BaHfSb<sub>2</sub> (R-3m), on the lattice of BaHfAs2; r2SCAN meta-GGA; mean NN distance 2.904 Å; average of the 3 shortest interatomic distances from the Sb site 2.808 Å